Computed values

Formula	Space group	System	Functional	Remark	Result
orthorhombic BiBO	-	-	r2SCAN	-	rms vibrational amplitude of bismuth along a single axis at T = 298 K 0.074 Å; rms vibrational amplitude of boron along a single axis at T = 298 K 0.060 Å; rms vibrational amplitude of oxygen along a single axis at T = 298 K 0.066 Å
Mg2PSe	R3m	-	r2SCAN	-	ω_max 395 cm-1; maximum longitudinal phonon frequency at the Gamma point 391 cm-1; average phonon frequency 199 cm-1; Debye characteristic temperature from the first moment of the phonon spectrum 382 K; maximum phonon gap 0 cm-1; zero-point energy (ZPE) 37.1 meV per atom
ScRhTe	F-43m	-	r2SCAN	signs depend on the cell's orientation	piezoelectric charge coefficient d14 -4.6 pC/N
calcium diiodide (CaI2)	P-3m1, no. 164	at 300 K	r2SCAN+rVV10	-	median speed of heat-carrying phonons along the lowest-κ direction 0.82 km/s; τ_median of heat carriers along the axis of smallest κ 19 ps
Sr4CaF10	I4/m, no. 87	n-type carriers	HSE06+SOC	-	Seebeck coefficient at 300 K and a carrier concentration of 1e+18 cm⁻³ -411 μV/K; Seebeck coefficient at 300 K and a carrier concentration of 1e+19 cm⁻³ -220 μV/K; Seebeck coefficient at 300 K and a carrier concentration of 1e+20 cm⁻³ -72 μV/K
Ag3TaTe4	P-43m, no. 215	-	r2SCAN+rVV10 and r2SCAN	-	C11 42.4 GPa; C12 12.6 GPa; C44 8.2 GPa
FeZr2S4	Cm, no. 8	at 600 K	r2SCAN	-	phonon frequency below which 50% of the heat is carried 54 cm-1; phonon frequency below which 90% of the heat is carried 103 cm-1
Hf2N2S	Immm	-	r2SCAN	-	energy above hull (E_hull) 44 meV per atom; cohesive energy (E_coh) 7.00 eV/atom; density 8.36 g/cc; energy of formation including the spin-orbit interaction -1.948 eV/atom